First-principles data

1. gaseous CF3CHFCF3, name: 1,1,1,2,3,3,3-heptafluoropropane: binary-encounter-Bethe (BEB) theory on G0W0 levels//ωB97X-D3(BJ) (remark: not checked against measurements) electron-impact TICS at 200 eV 11.7 Å², electron-impact TICS at 500 eV 7.86 Å², electron-impact TICS at 1000 eV 5.04 Å²
2. gaseous InF3(C2H4), name: (ethylene)trifluoroindium: binary-encounter-Bethe (BEB) theory on G0W0 levels//ωB97X-D3(BJ) (remark: not checked against measurements) electron-impact TICS at 200 eV 11.0 Å², electron-impact TICS at 500 eV 7.14 Å², electron-impact TICS at 1000 eV 4.52 Å²
3. gaseous SeOF3, name: trifluorooxoselenium: binary-encounter-Bethe (BEB) theory on G0W0 levels//ωB97X-D3(BJ) (remark: not checked against measurements) electron-impact TICS at 200 eV 7.26 Å², electron-impact TICS at 500 eV 4.74 Å², electron-impact TICS at 1000 eV 3.00 Å²
4. gaseous AsOF2, name: difluorooxoarsenic: binary-encounter-Bethe (BEB) theory on G0W0 levels//ωB97X-D3(BJ) (remark: not checked against measurements) electron-impact TICS at 200 eV 5.99 Å², electron-impact TICS at 500 eV 3.84 Å², electron-impact TICS at 1000 eV 2.42 Å²
5. gaseous AlOCl2, name: dichlorooxoaluminium: binary-encounter-Bethe (BEB) theory on G0W0 levels//ωB97X-D3(BJ) (remark: not checked against measurements) electron-impact TICS at 200 eV 7.82 Å², electron-impact TICS at 500 eV 4.56 Å², electron-impact TICS at 1000 eV 2.75 Å²
6. gaseous NHF2, name: difluoroamine: binary-encounter-Bethe (BEB) theory on G0W0 levels//ωB97X-D3(BJ) (remark: not checked against measurements) electron-impact TICS at 200 eV 4.17 Å², electron-impact TICS at 500 eV 2.75 Å², electron-impact TICS at 1000 eV 1.75 Å²